{"formula": "Rb2PdAgF6", "sg": "I4/mmm", "case": "neutral F vacancy (site 2 of 2), 30-atom cell", "xc": "WC", "N(E) within ~0.4 eV of E_F [states/eV per atom]": 0.240}
{"formula": "Ba6IrO2", "sg": "C2/m, no. 12", "case": "point defect Ca_Ba (next to 3 O), sublattice concentration 1/18", "xc": "DFT-PBEsol", "N(E) within ~0.4 eV of E_F [states/eV per atom]": 0.659}
{"formula": "tetragonal MoGe2", "case": "point defect Au_Ge, sublattice concentration 1/18", "xc": "DFT-PBEsol", "N(E) within ~0.4 eV of E_F [states/eV per atom]": 0.380}
{"formula": "HfPd6Ag", "sg": "P4/mmm, no. 123", "case": "point defect Pt_Pd (next to 4 Ag and 8 Pd), sublattice concentration 1/24", "xc": "DFT-PBEsol", "N(E) within ~0.4 eV of E_F [states/eV per atom]": 0.793}
{"formula": "Sc6O5", "sg": "C2/m", "case": "neutral O vacancy (site 2 of 3), 33-atom cell", "xc": "HISS", "N(E) within ~0.4 eV of E_F [states/eV per atom]": 0.398}
{"formula": "Hf2Zr3MoN6", "sg": "P31m", "case": "neutral Mo-on-Hf antisite, 36-atom cell", "xc": "WC", "N(E) within ~0.4 eV of E_F [states/eV per atom]": 0.385}
{"formula": "Ca2CuN2", "sg": "I4/mmm, no. 139", "xc": "DFT-HSE06", "N(E) within ~0.4 eV of E_F [states/eV per atom]": 0.502}
{"formula": "BaAuGe", "sg": "P63/mmc, no. 194", "case": "point defect Zn_Au, sublattice concentration 1/8", "xc": "optB88-vdW", "N(E) within ~0.4 eV of E_F [states/eV per atom]": 0.706}
{"formula": "Pd3Au7", "sg": "C2/m, no. 12", "case": "neutral point defect V_Pd (next to 10 Au and 2 Pd), supercell of 30 atoms", "xc": "DFT-HSE06", "N(E) within ~0.4 eV of E_F [states/eV per atom]": 0.252}
{"formula": "La3Sb", "sg": "Pm-3m, no. 221", "case": "point defect Si_Sb, sublattice concentration 1/8", "xc": "DFT-PBEsol", "N(E) within ~0.4 eV of E_F [states/eV per atom]": 1.129}
{"formula": "IrPt2Zn", "sg": "Cmmm, no. 65", "xc": "vdW-DF-cx", "N(E) within ~0.4 eV of E_F [states/eV per atom]": 0.727}
{"formula": "SrAgAl6", "sg": "P4/mmm, no. 123", "case": "neutral point defect V_Ag, supercell of 32 atoms", "xc": "DFT-r2SCAN", "N(E) within ~0.4 eV of E_F [states/eV per atom]": 0.275}
{"formula": "Sr8In2P", "sg": "P-1, no. 2", "case": "neutral point defect V_Sr (7-fold site), supercell of 33 atoms", "xc": "DFT-r2SCAN", "N(E) within ~0.4 eV of E_F [states/eV per atom]": 0.820}
{"formula": "permingeatite (Cu3SbSe4)", "case": "point defect Pt_Cu (site 2 of 2), sublattice concentration 1/12", "xc": "DFT-PBEsol", "N(E) within ~0.4 eV of E_F [states/eV per atom]": 0.438}
{"formula": "Sc5Te8", "sg": "C2/m, no. 12", "case": "point defect P_Te (site 2 of 3), sublattice concentration 1/16", "xc": "DFT-PBEsol", "N(E) within ~0.4 eV of E_F [states/eV per atom]": 0.364}
{"formula": "Sr2Zn3SnGe4", "sg": "P-4m2, no. 115", "case": "neutral point defect Ge_Zn (5-fold site), supercell of 30 atoms", "xc": "DFT-r2SCAN", "N(E) within ~0.4 eV of E_F [states/eV per atom]": 0.246}
{"formula": "Ti2GaC MAX phase", "case": "point defect Bi_Ti, sublattice concentration 1/16", "xc": "DFT-HSE06", "N(E) within ~0.4 eV of E_F [states/eV per atom]": 0.279}
{"formula": "B2 CoGa", "sg": "Pm-3m, no. 221", "case": "point defect Au_Co, sublattice concentration 1/16", "xc": "DFT-r2SCAN", "N(E) within ~0.4 eV of E_F [states/eV per atom]": 0.460, "DOS spin polarization near E_F [%]": 6.91, "net spin magnetic moment per cell [μ_B]": 9.156, "largest local spin magnetic moment μ_spin [μ_B]": 0.852}
{"formula": "Pd3Te2", "sg": "Cmcm", "case": "Cd substituting for Pd (9-fold site), 8.33% Cd", "xc": "DFT-HSE06", "N(E) within ~0.4 eV of E_F [states/eV per atom]": 0.349}
{"formula": "Mg14CuBi", "sg": "P-6m2, no. 187", "xc": "DFT-PBEsol", "N(E) within ~0.4 eV of E_F [states/eV per atom]": 0.427}
{"formula": "Ba2Ag4Bi3Sb", "sg": "C222", "xc": "DFT-PBEsol", "N(E) within ~0.4 eV of E_F [states/eV per atom]": 0.360}
{"formula": "Mg3YRhNi7", "sg": "Cm, no. 8", "case": "point defect Ca_Mg (next to 1 Mg, 9 Ni, 3 Rh and 3 Y), sublattice concentration 1/9", "xc": "r2SCAN+SOC", "N(E) within ~0.4 eV of E_F [states/eV per atom]": 0.885}
{"formula": "TaNbMo4P6", "sg": "P-6m2, no. 187", "case": "point defect As_P (next to 3 Mo and 3 Ta), sublattice concentration 1/18", "xc": "DFT-HSE06", "N(E) within ~0.4 eV of E_F [states/eV per atom]": 0.364}
{"formula": "Hf4TiCrC4", "sg": "C2/m, no. 12", "case": "neutral point defect N_i, supercell of 30 atoms", "xc": "mBEEF", "N(E) within ~0.4 eV of E_F [states/eV per atom]": 0.430}
{"formula": "Cr4GeC2As", "sg": "P-6m2, no. 187", "xc": "DFT-r2SCAN", "N(E) within ~0.4 eV of E_F [states/eV per atom]": 0.637, "DOS spin polarization near E_F [%]": 30.94, "largest local spin magnetic moment μ_spin [μ_B]": 2.282}
{"formula": "MgNb2C", "sg": "Cm, no. 8", "xc": "WC", "remark": "doubtful: the average over energy may be far from the value at the Fermi level itself, and can even change the other way", "N(E) within ~0.4 eV of E_F [states/eV per atom]": 0.626}
{"formula": "Ti6Sn2O", "sg": "P-3m1, no. 164", "case": "neutral point defect Sn_i, supercell of 27 atoms", "xc": "r2SCAN-L", "N(E) within ~0.4 eV of E_F [states/eV per atom]": 0.865}
{"formula": "ZrVCu2Ga4", "sg": "P4mm, no. 99", "xc": "DFT-HSE06", "remark": "doubtful: the cells may be in different spin or electronic states, so their differences needn't come from the stated change", "N(E) within ~0.4 eV of E_F [states/eV per atom]": 0.395}
{"formula": "Cu2Pd5", "sg": "C2/m, no. 12", "xc": "DFT (LDA)", "N(E) within ~0.4 eV of E_F [states/eV per atom]": 1.224}
{"formula": "Au5Ag4In6", "sg": "Cm", "case": "Zn substituting for Ag (site 3 of 4), 1 in 12", "xc": "DFT-HSE06", "N(E) within ~0.4 eV of E_F [states/eV per atom]": 0.305}
{"formula": "C16 Al2Cu", "xc": "MN15-L", "N(E) within ~0.4 eV of E_F [states/eV per atom]": 0.327}
{"formula": "Sn3Ge4C", "sg": "P3m1, no. 156", "case": "neutral point defect V_Ge (site 3 of 4), supercell of 32 atoms", "xc": "HSE12s", "N(E) within ~0.4 eV of E_F [states/eV per atom]": 0.210}